DFT results

crystal & space group & system & method & remark & result \\
\hline
free-standing Hf0.5Zr0.5O2 slab (parent phase: polar orthorhombic Pca21, orientation: (100), cation layers: 4) & - & P along c, Hf and Zr ordered on alternate planes, F substituted for 2 O per 26 Å² on each face, 2 F per O removed & HSE06 on r2SCAN+rVV10 geometries & not checked against measurements; the k-mesh can miss a band edge & Eea relative to the bulk conduction-band edge (positively polarised face) 4.64 eV; EA (bulk band edge, negative polar face) 4.70 eV \\
gaseous InH(NH2)2 & - & name: diamidohydridoindium & ωB97M-V//ωB97X-D3(BJ) & - & N 2p contribution to the hole orbital after ionisation without geometry relaxation 98 %; root-mean-square orbital radius r_rms of the electron removed by vertical ionization 2.0 Å \\
hydroxylated monoclinic ZrO2(-111), with 4.5 bridging OH per nm² & - & bis(ethylcyclopentadienyl)ruthenium adsorbed on a full inhibitor layer of butanal (bound by butanal + H* → C4H9O*; 3.0 per nm²), less one molecule per cell,, 1.33 nm² cell & rev-vdW-DF2//r2SCAN+rVV10 & not checked against measurements & non-dissociative adsorption energy (negative if bound) -0.94 eV \\
amorphous In-Ga-Zn oxide (In:Ga:Zn = 1:4:1) & - & O atom (bonded to 1 In and 2 Ga; 2.34 Å from the defect) at interstitial H (charge -1; as a hydroxyl; nearest metals Ga at 2.4 Å, Ga at 2.5 Å, Ga at 2.9 Å, In at 3.1 Å and Ga at 3.3 Å) & HSE06 on r2SCAN geometries & such values missed their lab check; a learned potential made the glass; metals trap two of the electrons, and in HSE06 such forms are almost never as stable as charge +1; the sign means little, as η is near 1 & NQCC C_Q for ¹⁷O 5.12 MHz \\
diamond cubic Si & Fd-3m & C on Si's site, in its lowest form at each charge & r2SCAN meta-GGA & - & elastic dipole P at charge 0, with Pij = P δij (positive for expansion of the host) -15.2 eV \\
GaAs & P63mc & intrinsic I2 fault on the (0001) plane & PBEsol on r2SCAN geometries & - & fault energy per unit area -52.4 mJ/m² \\
reaction Ir(cyclo[CCH2CH2CHCHCH2CH2CH])(Cp)* → Ir(Cp)* + cyclo[CCH2CH2CHCHCH2CH2CH]* on Ir(111) & - & - & harmonic transition-state theory on optB88-vdW//rev-vdW-DF2 & the same calculation in rev-vdW-DF2 missed its lab check on barriers; no saddle was found on the path & log10(k1/s⁻¹), forward step, T = 200 °C 0.5; log10(k1/s⁻¹), forward step, T = 300 °C 3.0; log10(k1/s⁻¹), forward step, T = 400 °C 4.8; log10(k_rev/s⁻¹) at 300 °C, per site at unit coverages 2.4 \\
borophosphosilicate glass (Si28B6P4O75, B:P:Si = 3:2:14) & - & reaction P=O + H2O → P(OH)-OH of one molecule with one P=O bond, at one 1.45 Å P=O bond of the attacked PO4 unit, selected for low transition-state energy, the doubly bonded O bound to 1 P & PBE0-D3(BJ) on r2SCAN+rVV10 geometries & barely checked against measurements; the glass is a bond-switching model; other bonds change too; probably about 0.2 eV too low, to judge by coupled cluster on molecules; the highest of 2 saddles; includes the molecule's move from another atom, where it may react more easily; a higher saddle may lie on the way & reaction barrier measured from the molecule's most stable state beside the bond 0.65 eV \\
O diffusion in fcc Rh along the Σ3 (111) symmetric tilt grain boundary with tilt axis [1-10] & - & - & r2SCAN meta-GGA & this method missed its lab check & sum of migration energy along [1-10] and any defect formation energy 1.42 eV; sum of migration energy along [11-2] and any defect formation energy 1.42 eV; activation energy difference relative to bulk diffusion, along the easiest direction -0.11 eV; Qgb,min − Q_bulk + E_seg -0.14 eV \\
threefold-coordinated N with a dangling bond (bonded to three Ga) near the Al2O3/Al0.25Ga0.75N(0001) interface & - & 1.0 Å into the Al0.25Ga0.75N from interface 2, the N face, (000-1), of Al0.25Ga0.75N against Al2O3, total charge 0, reaction: N• + H2 → N-H + H & r2SCAN meta-GGA & one path at one site in one model; not checked against measurements & relative energy of the final state (zero: separated neutral dangling bond and H2 gas molecule) -0.01 eV; ΔE_rxn (separated reactants → separated products) -0.10 eV \\
N on O's site in amorphous Ga-Zn oxide (Ga:Zn = 2:1) & - & at an O site originally bonded to Ga at 1.89 Å, Ga at 1.93 Å, Ga at 1.96 Å, Fermi level at the conduction band minimum, against ½N2 and ½O2 & DD-PBE0 & a learned potential made the glass; not checked against measurements, and a related check on crystals missed; a single hole may be bound too weakly; one site in one model & E_form, charge state 0 4.69 eV \\
the reaction TiCl* → Ti* + Cl* on N/Ti-terminated TiN(100) & - & - & rev-vdW-DF2 & this method missed its lab check & Ea from the adsorbed reactant 1.15 eV \\